We ran DFT-PBEsol on TlTe (space group I4/mcm) and found that its softest optical mode frequency at q = 0 (negative if unstable) is 21.43 cm^-1.
When monoclinic Ra₂SrAl₂As₄ (space group #12) is calculated with PET-MAD-S 1.6 (machine-learned potential), the softest optical mode frequency at q = 0 (negative if unstable) is 38.76 cm^-1.
When monoclinic Cr₂TaZrC₄ (space group #10) is calculated with MACE-MPA-0 (machine-learned potential) (remark: not the ground state), the softest optical mode frequency at q = 0 (negative if unstable) is -86.20 cm^-1.
We ran PET-OMAD-S (machine-learned potential) on rhombohedral BeHg₃S₄ (space group #160) and found that its softest optical mode frequency at q = 0 (negative if unstable) is 17.14 cm^-1.